DFT results

- Zr4RhGa (space group I422), (100) surface, 16.6 Å film: LDA work function 3.12 eV